DFT results

When BiSrSbO6 (space group No. 149) is calculated with r²SCAN+rVV10, the E_form is -1.84 eV per atom.

When a freestanding sheet of ZrHf2S2Se4 (space group No. 8) (2-layer) is calculated with r²SCAN+rVV10, the calculated energy gap is 0.79 eV.

When a neutral Se monovacancy (site 2 of 2) in ordered ZnS0.6Se0.4 (space group No. 8) (periodic cell with 30 atoms) is calculated with PBE, the mean outward displacement of first-shell atoms from the defect site is -0.209 Å and the largest atomic shift in the host crystal is 0.681 Å.

We ran r2SCAN on GaLiHf (11-20) (space group No. 187) (11.0 Å thin film) and found that its electronic DOS in a window of about ±0.2 eV centered on the Fermi energy is 0.905 states/eV per atom.